Calculated properties

Compound; Space group; System; Method; Remark; Result
a-MgAl2O4; -; reaction Al-O + HF → Al-F + H-O of one molecule with one Al-O bond, at the bond with the lowest transition state found; rev-vdW-DF2 on r2SCAN+rVV10 geometries; "barely checked against measurements; a learned potential made the glass; probably about 0.2 eV too low, to judge by coupled cluster on molecules; the search is unsure in glasses with a metal; the molecule may have easier ways to react; the attacked bond doesn't fully break; a higher saddle may lie on the way; includes the molecule's move from another atom, where it may react more easily"; activation energy relative to the molecule's lowest-energy state next to the bond 0.13 eV
bare GaN(10-10) slab; -; etch step CCl4(g) → CCl3 (on 2 Ga) + Cl (on 1 Ga), where the CCl3 is held only through its Cl, with no bond from its C to the surface (CCl4 breaking its C-Cl bond), 0.99 nm² cell; r2SCAN+rVV10; a structure isn't fully relaxed; "zero-point contribution to the activation barrier measured from the adsorbed reactant -0.01 eV; zero-point energy correction to the TS energy with respect to the isolated reactants 0.01 eV"
fragmentation of adsorbed SiCl2OH into SiCl2 and OH adspecies on Si-terminated Mo5Si3(110); -; -; harmonic transition-state theory on RPBE//rev-vdW-DF2; -; "200 °C forward rate constant, log10(k/s⁻¹) 8.6; 300 °C forward rate constant, log10(k/s⁻¹) 9.4; 400 °C forward rate constant, log10(k/s⁻¹) 10.0; log10 of the site-normalized backward rate constant in s⁻¹ at unit coverages, 300 °C 9.2"
Mo3Si; Pm-3n; vanadium diffusion via vacancies, on Mo's site, paired with a vacancy of Mo; RPBE on r2SCAN geometries; not checked against measurements; impurity–vacancy binding energy (positive if attractive) -0.03 eV
CH3 on CO-precovered Ir(111) (3.9 CO/nm²); -; 1.03 nm² cell; rev-vdW-DF2; -; "shortest C-Ir distance (adsorbate C, surface Ir) 2.13 angstrom; C-H bond length of the adsorbed species 1.10 angstrom"
amorphous In-Ga-Zn oxide (In:Ga:Zn = 1:3:2); -; "Ga atom (bonded to 4 O; 3.55 Å from the defect) at an O vacancy (charge +2; the missing O was bonded to 1 In, 1 Ga and 2 Zn; nearest metals Ga at 1.9 Å, Zn at 2.3 Å, Zn at 2.3 Å, In at 2.8 Å and Zn at 3.4 Å)"; LAK on r2SCAN geometries; "such values missed their lab check; a learned potential made the glass"; ⁷¹Ga NMR quadrupolar coupling parameter C_Q -13.9 MHz
one F atom on free-standing monolayer h-BN with a vacancy cluster of one N and its three nearest neighbours; -; -; r2SCAN+rVV10; "bonds of the sheet break open; a lower site may be missing; only between two bound sites, not for getting free; leaving the opening costs more"; ZPE correction to the sheet-crossing activation energy from the adsorbed state 0.00 eV
hydroxylated (0001) surface of α-Al2O3 with a bridging OH density of 15.3 nm⁻²; -; "C atom (in a molecule with no bond to the surface; bonded to 3 H and Si; one of 3 alike) of intact adsorbed trimethyl(pyrrolidino)silane, coverage 0.73 per nm²"; r2SCAN ΔSCF on r2SCAN+rVV10 geometries; its lab check passed, but had no case like this; binding energy E_b of the carbon 1s level with respect to the vacuum level of the surface without adsorbates (calibrated to one measured line) 288.78 eV
a-InGaZnO (In:Ga:Zn = 2:3:1); -; "O atom (bonded to 1 In and 2 Ga; 3.49 Å from the defect) at interstitial H (charge -1; as H on metal; nearest metals Ga at 1.6 Å, In at 1.9 Å, Ga at 2.9 Å, In at 3.3 Å and Ga at 3.4 Å)"; r²SCAN; "such values missed their lab check; a learned potential made the glass; usually not the lowest form at this charge; includes a lasting rearrangement of the glass"; "nuclear quadrupole coupling constant C_Q of ¹⁷O 2.76 MHz; η_Q 0.63"
a single Ni adatom on Mo(110) under 3% of biaxial compression; -; -; PBEsol; the same calculation in r2SCAN+rVV10 missed its lab check on metal adatoms; E_b of the adatom relative to the free atom (negative = bound) -5.210 eV
reactant complex of the gas-phase reaction MoH2Cp2 + Si(OCH3)(OSiH3)3 → MoH(OSi(OSiH3)3)Cp2 + CH4; -; "singlet; second reactant: a molecular model of a methoxy group; surface modeled: silica"; r2SCAN-D4//ωB97X-D3(BJ); not checked against measurements; enthalpy relative to the separated reactants at 298 K -25.7 kJ mol⁻¹
bare Al(111) slab; -; "C atom (in C6MoO5; bonded to O and Mo; one of 5 alike) of reacted Mo(CO)6 (split into C6MoO5 (on Al) and O (on Al)), coverage 0.91 per nm²"; r2SCAN on r2SCAN+rVV10 geometries; other products may be lower; "Bader atomic charge q(C) in the electronic ground state 0.86 e; Bader atomic charge q(C) in the core-hole final state, hole charge counted 0.22 e; screening electrons gained by the adsorbate with the core hole (Bader count, which overstates charge transfer) 0.79; full span of initial-state C 1s XPS shifts within the set of like atoms (highest − lowest) 0.48 eV"
surface reaction CH2C(CH)O* → CH2C(C)O* + H* over η2-CuAl(001) (Al/Cu termination, b < c < a setting); -; -; harmonic transition-state theory on RPBE//rev-vdW-DF2; -; "200 °C forward rate constant, log10(k/s⁻¹) -2.0; 300 °C forward rate constant, log10(k/s⁻¹) 0.6; 400 °C forward rate constant, log10(k/s⁻¹) 2.5; log10 of the site-normalized backward rate constant in s⁻¹ at unit coverages, 300 °C 4.6"
aqueous conversion of [FeI(H2O)5]⁺ (octahedral, quintet) to [FeI(H2O)4]⁺ (trigonal bipyramidal, quintet); -; balanced by liquid water; LC-ωPBE-D3(BJ)/SMD//B3LYP-D4 with no outer waters; not checked against measurements; ΔG⦵ at 25 °C 4.9 kJ mol⁻¹
Ge(100)-(2×1), with one SH and one H on each dimer, and every SH on the same side of the row; -; reaction S-H* + InMe3 → S-InMe2* + CH4 (first ligand exchange), 1.28 nm² cell; rev-vdW-DF2//r2SCAN+rVV10; not checked against measurements; "energy of adsorption before reaction, with negative values for bound states -0.62 eV; reaction energy with both reactants and products at infinite separation -2.01 eV; E_rxn with the gaseous product still adsorbed, relative to the separated reactants -2.16 eV; desorption energy of the gas-phase product 0.15 eV"
cubic BAs; F-43m; interstitial H neighboring an As antisite on the B site (H(i)–As(B)), charge -1, C3v symmetry, local vibrational mode: the highest of 2, mainly a stretch of As-H; RPBE at r2SCAN's lattice; -; harmonic vibrational frequency (64-site supercell, single k-point) 1696 cm^-1
amorphous In-Zn oxide (In:Zn = 2:1); -; "O atom (bonded to 4 In; 3.27 Å from the defect) at an O vacancy holding one H (charge +1; as H on metal; the missing O was bonded to 2 In and 2 Zn; nearest metals Zn at 2.2 Å, Zn at 2.3 Å, In at 2.3 Å, In at 2.6 Å and In at 3.0 Å)"; r²SCAN; "such values missed their lab check; a learned potential made the glass"; "nuclear quadrupole coupling constant C_Q of ¹⁷O -1.56 MHz; η_Q 0.51"
monoclinic As2Te3; -; interstitial Pt (Pt(i)), in the growth that favours it most, with chemical potentials relative to the elements of -1.77 eV for Pt; r2SCAN+rVV10 with HSE06 band edges; "a lower state may be missing; not checked against measurements"; "defect formation energy of the +4 charge state for E_F at the valence band edge 1.44 eV; defect formation energy of the +3 charge state for E_F at the valence band edge 1.47 eV; defect formation energy of the +2 charge state for E_F at the valence band edge 1.66 eV; defect formation energy of the +1 charge state for E_F at the valence band edge 1.99 eV; defect formation energy of the 0 charge state for E_F at the valence band edge 2.06 eV; formation energy with the Fermi level at midgap 2.06 eV"
α-cristobalite SiO2(101) with 4.9 single silanols per nm²; -; "band of the Si-O stretch of OH bonded to Si (the higher in wavenumber of 2 such; one mode per cell) at the reacting site after the step O-Hf(C5H5)2Cl* + H2O → O-Hf(C5H5)2(OH)* + HCl (earlier: HfCp2Cl2 binds at O-H and loses Cl as HCl), 1.6 nm² cell"; r2SCAN+rVV10; "such values missed their lab check in r2SCAN+rVV10; the product may have lower forms"; "harmonic wavenumber 990 cm^-1; harmonic band position after H → D exchange 990 cm^-1"
Zn-substituted GaAlAs2 (P-4m2, 3.12% of Al atoms replaced, dopant density 3.4×10²⁰ cm⁻³); -; ordered alloy, periodic array of neutral dopants, at the undoped r2SCAN lattice, no spin-orbit coupling; TASK on r2SCAN geometries; the same calculation in HSE06 missed its lab check; "m*_opt (holes) 0.485 m₀; unscreened plasma frequency 0.986 eV"
the gas-phase protolysis Ru(acac)3 + HCl → Ru(acac)2Cl + Hacac; -; Hacac: acetylacetone (enol), acac: acetylacetonate; transition-state theory with Eckart tunneling on r2SCAN-D4//ωB97X-D3(BJ); the same calculation in ωB97M-V missed its lab check on rates; "log10 k_HPL at 100 °C (k in cm³/molecule/s) -24.0; log10 k_HPL at 200 °C (k in cm³/molecule/s) -21.9; log10 k_HPL at 300 °C (k in cm³/molecule/s) -20.4; log10 k_HPL at 400 °C (k in cm³/molecule/s) -19.4"
substoichiometric polar Pca2_1 ZrO2 with uncompensated oxygen vacancies occupying 1.56% of the O sublattice; -; (111) film at -2% biaxial strain, Zr32O63 cell, uniform polarization reversal through the tetragonal structure; r2SCAN+rVV10; -; "volume per cation at the transition state 33.49 Å³; computed band gap (at the transition state) 1.62 eV"
zinc-blende GaAs; F-43m; As on Ga's site next to As on Ga's site, charge +2; r²SCAN; "such values missed their lab check, which had only other elements; one k-point can split like atoms by about 0.3 eV"; "Ga 2p binding energy shift relative to defect-free bulk in the initial-state approximation (single atom 3.3 Å from the defect centre) 0.49 eV; Ga 2p binding energy shift relative to defect-free bulk in the initial-state approximation (single atom 3.5 Å from the defect centre) 0.73 eV; mean initial-state Ga 2p binding energy shift of 4 atoms at 5.3 Å from the defect centre, relative to the pristine crystal 0.42 eV; mean initial-state Ga 2p binding energy shift of 2 atoms at 6.2 Å from the defect centre, relative to the pristine crystal 0.22 eV"
RuSi; Pm-3m; in tension along [221], other stresses relaxed; r²SCAN; past the first instability in r2SCAN; "relative change in volume ΔV/V_0 under 22.5% tensile strain 9.7 %; relative change in volume ΔV/V_0 under 25% tensile strain 10.8 %; relative change in volume ΔV/V_0 under 27.5% tensile strain 11.8 %; relative change in volume ΔV/V_0 under 30% tensile strain 12.7 %"
a-TiSi2O6; -; reaction Ti-O + NH3 → Ti-NH2 + H-O of one molecule with one Ti-O bond, at one 1.82 Å bond picked for a low transition state, with the attacked Ti bonded to 6 O, and the leaving O to 1 Si and 1 Ti at an angle of 140° to the bond; rev-vdW-DF2 on r2SCAN+rVV10 geometries; "barely checked against measurements; a learned potential made the glass; other bonds change too; probably about 0.2 eV too low, to judge by coupled cluster on molecules; the search is unsure in glasses with a metal; the attacked bond doesn't fully break"; energy of the transition state with respect to the separated reactants (free molecule and glass) 0.38 eV
Si-substituted GaP (F-43m, 1.56% Si occupancy on the Ga site, 3.9×10²⁰ cm⁻³); -; periodic array of neutral dopants, at the undoped r2SCAN lattice, no spin-orbit coupling; LAK on r2SCAN geometries; the same calculation in HSE06 missed its lab check; computed carrier-induced bandgap shift at matched electron density (undoped host, uniform neutralising background) 0.001 eV
gas-phase dissociative electron attachment e⁻ + Sc(NH2)(OEt)2 → Sc(OEt)2⁻ + NH2; -; -; B2GP-PLYP-D3(BJ)//ωB97X-D3(BJ); not checked against measurements; 0 K thermochemical limit for the reaction 3.60 eV
O vacancy in the vicinity of the a-Al2O3/a-ZrO2 interface; -; 0.9 Å into the amorphous Al2O3 from interface 1; TASK; "one site in one model; a metastable level in HSE06; includes a wider rearrangement of the stack; a lower structure may be missing; the same calculation in HSE06 missed its lab check"; thermodynamic charge-state transition energy (+2/+1) measured from the valence band top of amorphous ZrO2 3.59 eV
amorphous In2O3; -; O atom (bonded to 3 In at 2.03 to 2.24 Å), defect-free, quenched sample 6; r2SCAN with semicore states; "such values missed their lab check; a learned potential made the glass"; nuclear quadrupole coupling constant C_Q of ¹⁷O -5.05 MHz
amorphous In-Ga-Zn oxide (In:Ga:Zn = 1:2:1); -; "O atom (bonded to 2 Ga and 1 Zn; 2.97 Å from the defect) at interstitial H (charge -1; as H on metal; nearest metals In at 1.7 Å, Ga at 1.8 Å, Ga at 2.5 Å, Zn at 3.1 Å and Ga at 3.4 Å)"; r²SCAN; "not checked against measurements; a learned potential made the glass; usually not the lowest form at this charge; includes a lasting rearrangement of the glass; without the cell's charged background, about 0.2 eV higher per unit of positive charge; with the core hole its sign may differ"; "initial-state O 1s core-level binding energy shift relative to the O average in the defect-free film 0.54 eV; initial-state O 1s core-level shift (CLS) from the same atom's binding energy in the pristine structure 0.09 eV"
NbAl3; I4/mmm; D022 structure, in tension along [111], other stresses relaxed; r²SCAN; past the first instability in r2SCAN; strain energy at 30% tensile strain 531.1 meV/atom
HfZrO4; Pc; N on O's site, on the O site with 2 Hf + 2 Zr neighbours at a mean 2.19 Å, net spin 1 μB at charge +4 and 0 μB at charge +3; HISS; "it has rearranged away from the named sites; one charge is never the lowest (negative U)"; "ΔQ (+4/+3) 3.16 amu^½ Å; max. atomic displacement, +4/+3 0.17 angstrom"